At the r²SCAN level, Si4GeSn3 (Cm) (+2.4% biaxial strain in the (001) plane, other dimensions held) shows a density of states within about 0.2 eV of the Fermi energy of 0.017 states/eV per atom, an energy relative to the unstrained structure of 13.55 meV/atom and an average in-plane stress (tensile positive) of 3.338 GPa.

At the GGA-PBE level, Fe2ReSi (#225) (keeping the MnFe2Si lattice) shows a density of states within about 0.2 eV of the Fermi energy of 0.664 states/eV per atom, an average vF of 3.184 10⁵ m/s, a spin polarization near EF of 64.69 % and a max. atomic spin moment ms of 1.163 μB.

According to GGA-PBEsol, Hf2ZrC3 (P-3m1) has a density of states within about 0.2 eV of the Fermi energy of 0.145 states/eV per atom.

According to GGA-PBE, a two-dimensional crystal of MoZrSe4 (+0.5% in-plane uniaxial strain perpendicular to the shortest lattice vector) (remark: doubtful: the cell may not be fully relaxed) has a density of states within about 0.2 eV of the Fermi energy of 0.549 states/eV per atom.

At the r²SCAN level, rhombohedral Sb (#166) (ε_[1-100] = -1.5%, uniaxial) (remark: doubtful) shows a density of states within about 0.2 eV of the Fermi energy of 0.067 states/eV per atom.

At the r²SCAN level, SiS2 (#194) shows a density of states within about 0.2 eV of the Fermi energy of 0.086 states/eV per atom.

At the LDA level, ZrHf3CN3 (#25) shows a density of states within about 0.2 eV of the Fermi energy of 0.289 states/eV per atom.

According to GGA-PBEsol, gamma-Ni has a density of states within about 0.2 eV of the Fermi energy of 1.639 states/eV per atom, an average vF of 2.893 10⁵ m/s, a spin polarization near EF of -78.91 %, a G_VRH of 108.2 GPa, an E_Hill of 280.8 GPa and an elastic modulus C12 of 186.3 GPa. Measurements on it find a shear modulus of 76 GPa (electroformed), a Young's modulus of 214 GPa (fcc) and a C12 of 147.3 GPa (fcc).

At the LAK level, Bi2FeAlO6 (I4/m) shows a density of states within about 0.2 eV of the Fermi energy of 0.464 states/eV per atom, a spin polarization near EF of -100 % and a max. atomic spin moment ms of 0.852 μB.

At the GGA-PBEsol level, Cu2AgSb (#216) shows a density of states within about 0.2 eV of the Fermi energy of 0.334 states/eV per atom and an average vF of 6.274 10⁵ m/s.

According to GGA-PBEsol, delta-WN (#187) has a density of states within about 0.2 eV of the Fermi energy of 0.487 states/eV per atom and an average vF of 7.383 10⁵ m/s.

According to GGA-PBE, CrHf4N5 (#87) (-3% biaxial strain parallel to (001)) has a density of states within about 0.2 eV of the Fermi energy of 0.360 states/eV per atom, a spin polarization near EF of 16.54 % and a max. atomic spin moment ms of 2.648 μB.

At the r²SCAN level, PtGe (#216) shows a density of states within about 0.2 eV of the Fermi energy of 0.409 states/eV per atom and an average vF of 9.832 10⁵ m/s.

At the GGA-PBE level, Zn2Au (#139) (ε_[110] = +0.75%, uniaxial) shows a density of states within about 0.2 eV of the Fermi energy of 0.261 states/eV per atom and an average vF of 12.02 10⁵ m/s.

At the LDA level, PtTaS4 (#10) (keeping the TaPtSe4 lattice) shows a density of states within about 0.2 eV of the Fermi energy of 0.536 states/eV per atom.

According to r²SCAN, ReK2F4Cl2 (#123) (remark: doubtful) has a density of states within about 0.2 eV of the Fermi energy of 0.354 states/eV per atom.